DFT results

NiYC in P42/mmc, tetragonal, compare: mixture
functional: PBEsol against the same mixture relaxed again
PBEsol decomposition energy ΔE_decomp (compound minus competing-phase mixture): -14 meV atom⁻¹

Fe2CuGe2 in Pmma, compare: mixture
functional: PBEsol against the same mixture relaxed again
PBEsol decomposition energy ΔE_decomp (compound minus competing-phase mixture): -97 meV atom⁻¹

InY3N in Pm-3m, cubic, compare: mixture
functional: PBEsol against the same mixture relaxed again
PBEsol decomposition energy ΔE_decomp (compound minus competing-phase mixture): -126 meV atom⁻¹

ZrSi2O6 in C2/c, compare: mixture
functional: PBEsol against the same mixture relaxed again
PBEsol decomposition energy ΔE_decomp (compound minus competing-phase mixture): 56 meV atom⁻¹

CeYRh4 in F-43m, compare: mixture
functional: PBEsol against the same mixture relaxed again
PBEsol decomposition energy ΔE_decomp (compound minus competing-phase mixture): 14 meV atom⁻¹

ZnTa4B in P4/mcc, tetragonal, compare: mixture
functional: PBEsol against the same mixture relaxed again
PBEsol decomposition energy ΔE_decomp (compound minus competing-phase mixture): 11 meV atom⁻¹

Zr2Ge in I4/mcm, compare: mixture
functional: PBEsol against the same mixture relaxed again
PBEsol decomposition energy ΔE_decomp (compound minus competing-phase mixture): -22 meV atom⁻¹

In2Ni3Se2 in R-3m, rhombohedral, compare: mixture
functional: PBEsol against the same mixture relaxed again
PBEsol decomposition energy ΔE_decomp (compound minus competing-phase mixture): -76 meV atom⁻¹

RhMoP in Pnma, orthorhombic, compare: mixture
functional: PBEsol against the same mixture relaxed again
PBEsol decomposition energy ΔE_decomp (compound minus competing-phase mixture): -21 meV atom⁻¹

NbRh6Be5 in Immm, compare: mixture
functional: PBEsol against the same mixture relaxed again
PBEsol decomposition energy ΔE_decomp (compound minus competing-phase mixture): 1 meV atom⁻¹